Bi1 Ge1 S4 Sb1 [I-4m2] by LDA -> volume per atom 23 Å^3/atom
calcium copper tin oxide (CaCuSnO4) [I4mm] by PBEsol -> volume per atom 12 Å^3/atom
scandium indium nitride (ScInN2) [P4/mmm], under uniaxial strain of +2% in the [001] direction by PBE -> volume per atom 13 Å^3/atom
barium silver titanium selenide (BaAg2TiSe4) [I222], (001) biaxial strain, ε = +1% by PBEsol -> energy difference ΔE with respect to the unstrained lattice 0.959 meV atom⁻¹, avg. in-plane stress (+ = tension) 0.644 GPa
Pt2AuAg intermetallic [C2/m], sheared by +1.12% between the [100] and [010] axes by PBEsol -> near-Fermi-level density of states (DOS, window half-width ≈ 0.2 eV) 0.490 states/eV per atom, energy difference ΔE with respect to the unstrained lattice 0.191 meV atom⁻¹, shear stress component 0.363 GPa
MnWC2 [Amm2] by r2SCAN -> near-Fermi-level density of states (DOS, window half-width ≈ 0.2 eV) 0.402 states/eV per atom, ⟨v_F⟩ 4.139 10⁵ m/s
WMoN2 [Pmm2], -1.5% uniaxial strain along [001] by PBE -> volume per atom 10 Å^3/atom
tantalum titanium tungsten nitride (Ta3Ti2WN6) [P3], (0001) biaxial strain, ε = +2.4% by PBE -> (0001) out-of-plane strain -0.924 %